## NbNi<sub>2</sub>Sn, (110) slab, t ≈ 11 Å, outermost Sn atoms replaced with Ge
DFT (PBEsol) results
work function: 4.65 eV

## RhV in Cmmm, #65, (100)-oriented surface, 8.6 Å slab
r2SCAN meta-GGA results
work function: 4.56 eV

## Rh<sub>5</sub>TiZn<sub>2</sub> in I4/mmm, #139, (100)-oriented surface, 9.8 Å slab
r2SCAN meta-GGA results
work function: 4.80 eV

## Pd<sub>3</sub>Rh in I4/mmm, #139, (100)-oriented surface, 3.9 Å slab
HSE12s results
remark: doubtful
work function: 4.75 eV